Computed values

crystal & space group & case & functional & remark & magnetic moment [μB/atom] \\
\hline
Ni7Si & Fm-3m, No. 225 & -2.4% uniaxial strain along [111] & SOGGA & - & 0.3 \\
TiVCr2N4 & Pmm2, No. 25 & at 4.5 GPa & DFT-PBEsol & doubtful & 0.4 \\
CsCl-type cobalt monosilicide & - & spins ferromagnetic & DFT-PBEsol & - & 0.3 \\
Fe2Pt & P-3m1, No. 164 & - & r2SCAN-L & - & 2.1 \\
Ba2MnO4 & I4/mmm, No. 139 & - & DFT-HSE06 & - & 0.0 \\
cubic perovskite thallium manganese chloride & - & - & DFT (LDA) & - & 0.0 \\
FeF3 & Pm-3m & spins parallel & DFT-PBEsol & - & 1.2 \\
CsMnCoCl6 & P312, No. 149 & - & DFT-r2SCAN & doubtful: the run may have ended in a false, metastable or unconverged electronic or spin state & 0.9 \\
RbCuMnTe2 & I-4m2, No. 119 & +2.4% uniaxial strain along [001] & HSE12s & - & 1.0 \\
Na2IrF6 & P-31m & +1% biaxial strain in the (0001) plane, other dimensions held & DFT-HSE06 & - & 0.1 \\
RuCo2Ni & Cm, No. 8 & +1.5% biaxial strain in the (010) plane & DFT-PBEsol & - & 0.8 \\
TiV3Te8 & R-3m, No. 166 & spins up-up-down & HSE06+D3(BJ) & - & 0.1 \\
MoVS2Se2 & P-6m2, No. 187 & - & SCAN & - & 0.2 \\
CrPt2Sn & Fm-3m, No. 225 & - & PBEsol+SOC & not the ground state & 0.9 \\
NiIn2O4 & Imma, No. 74 & on the lattice of NiGa2O4 & DFT-PBEsol & - & 0.3 \\
V2Hf2S5Se3 & Pm, No. 6 & - & HSE06+D3(BJ) & - & 0.2 \\
Sr3FeRuO8 & R3m, No. 160 & - & DFT-r2SCAN & doubtful & 0.2 \\
rhenium ditelluride & P-3m1, No. 164 & - & DFT-PBEsol & - & 0.3 \\
Hf3VS2Se6 & P3m1 & - & MGGAC & - & 0.1 \\
C20H12N4NiS8 & P-1, No. 2 & at 2 GPa & rVV10 & - & 0.0 \\
Sr2Mn2OSe2F2 & I4/mmm, No. 139 & spins ferromagnetic & DFT-HSE06 & - & 1.1 \\
ScTiTa2O8 & P2, No. 3 & on the lattice of LuScTa2O8 & DFT-r2SCAN & - & 0.1 \\
Mn4Ir3PtSn4 & P-43m, No. 215 & spins tetrahedral & DFT-HSE06 & - & 0.0 \\
La2CoO4 & Cmce & spins ferromagnetic & DFT-PBEsol & - & 0.2 \\